1. α-quartz O₂Si, Pd replacing Si (Pd_Si), total magnetization (μB): 0 for q = -2, 1 for q = -3: DFT-r2SCAN (remark: a lower electronic state was found; an unsure charge correction; one vibration describes it poorly; one charge would lose its carrier to a band; a lower state was found; such values missed their lab check) Huang–Rhys factor in charge state -2, starting from the geometry of charge state -3 100, effective vibrational energy ħΩ of the charge -2 state along the -2/-3 configuration coordinate 23 meV, effective vibrational energy ħΩ of the charge -3 state along the -2/-3 configuration coordinate 24 meV, emission linewidth at 0 K for hole capture by the -3 charge state 0.53 eV